compound, space group, theory, DD-r2SCANH minimum direct gap minus fundamental gap [eV]
Cs2Be2(SO4)3, Cm, DD-r2SCANH with spin-orbit coupling, 0.01
Li3TaO4, No. 186, DD-r2SCANH with spin-orbit coupling, 0.08
Rb2Zn2W3O12, No. 146, DD-r2SCANH with spin-orbit coupling, 0.00
LiClO4·3H2O, No. 186, DD-r2SCANH, 0.00
Ba2PtH6, No. 64, DD-r2SCANH with spin-orbit coupling, 0.01
LuHf2TaO8, No. 42, DD-r2SCANH with spin-orbit coupling, 0.14
Na2CuAlAs2, No. 49, DD-r2SCANH with spin-orbit coupling, 0.00
BaB2O4, P212121, DD-r2SCANH with spin-orbit coupling, 0.15
Pb3(AsO4)2, No. 5, DD-r2SCANH with spin-orbit coupling, 0.01
Cs2CaCl4, No. 139, DD-r2SCANH with spin-orbit coupling, 0.04
Zr2Br3Cl, No. 6, DD-r2SCANH with spin-orbit coupling, 0.42
LiBeF3, No. 14, DD-r2SCANH, 0.00
Li2TiO3, C2/m, DD-r2SCANH, 0.06
Y4Hf3O12, No. 2, DD-r2SCANH with spin-orbit coupling, 0.02
Rb3AsSe4, No. 62, DD-r2SCANH with spin-orbit coupling, 0.00
CsMgP, P4/nmm, DD-r2SCANH with spin-orbit coupling, 0.04
CsSnI3, No. 62, DD-r2SCANH with spin-orbit coupling, 0.00
alpha-Ca2SiO4, No. 164, DD-r2SCANH, 0.00
nitratine (NaNO3), No. 167, DD-r2SCANH, 0.31
AlPO4, P21, DD-r2SCANH, 0.02
Na2PdH4, No. 123, DD-r2SCANH with spin-orbit coupling, 0.51
K2LiGaAs2, No. 72, DD-r2SCANH with spin-orbit coupling, 0.00
CsBeAsO4, No. 216, DD-r2SCANH with spin-orbit coupling, 0.00
orthorhombic perovskite BiInO3, No. 33, DD-r2SCANH with spin-orbit coupling, 0.10